DFT results

At the r2SCAN on HSE06 geometries level, the zinc–lithium complex (Zn$_{Si}$–Li$_{i}$) in elemental silicon-I (charge 0, spin 1/2, about C1 symmetry, nucleus: Si with 4 Si at 2.35 to 2.36 Å, 3.81 Å from the atom with the most spin) (remark: probably depends on the cell's size; the isotropic part lacks core polarization) shows a ²⁹Si isotropic hyperfine coupling constant of -8.20 MHz and a b(²⁹Si) (A∥ = a + 2b) of -3.10 MHz. At the DD-PBE0 on HSE06 geometries level, Ga on Si's site next to O on C's site in 4H-SiC [P63mc] (4H polytype, charge 0, spin 1/2, on the hexagonal site of Si and the quasi-cubic site of C, about C1 symmetry, nucleus: Si with 3 C at 1.85 Å, with the most spin) (remark: the isotropic part lacks core polarization) shows a ²⁹Si isotropic hyperfine coupling constant of -205 MHz and a b(²⁹Si) (A∥ = a + 2b) of -53.0 MHz. According to DD-PBE0 on HSE06 geometries, the calcium–silicon complex (CaY–SiY) in C-type yttrium(III) oxide (charge -1, spin 1/2, on the Y site with 6 O at a mean 2.28 Å and the Y site with 6 O at a mean 2.28 Å, about C1 symmetry, nucleus: Si with 4 O at 1.66 to 1.70 Å, part of the defect, 3.75 Å from the atom with the most spin) (remark: this charge is never the stable one; the isotropic part lacks core polarization) has a ²⁹Si isotropic hyperfine coupling constant of -19.7 MHz and a b(²⁹Si) (A∥ = a + 2b) of -0.73 MHz. According to PBEsol on HSE06 geometries, C on N's site next to Mg on Si's site in β-Si3N4 [P63/m] (charge 0, spin 1/2, on the N site with 3 Si at a mean 1.73 Å, about C1 symmetry, nucleus: Si with 3 N at 1.71 to 1.73 Å and 1 C at 1.91 Å, 1.91 Å from the atom with the most spin, the higher in isotropic coupling's size of 2 such) (remark: the isotropic part lacks core polarization) has a ²⁹Si isotropic hyperfine coupling constant of 24.2 MHz and a b(²⁹Si) (A∥ = a + 2b) of -1.72 MHz. According to hybrid DFT (HSE06), Os on Si's site in α-quartz SiO2 [P3221] (charge -1, spin 3/2, about C2 symmetry, nucleus: Si with 4 O at 1.60 to 1.62 Å, 3.03 Å from the atom with the most spin, mean of 2 alike) (remark: the isotropic part lacks core polarization) has a ²⁹Si isotropic hyperfine coupling constant of -3.97 MHz and a b(²⁹Si) (A∥ = a + 2b) of -0.74 MHz.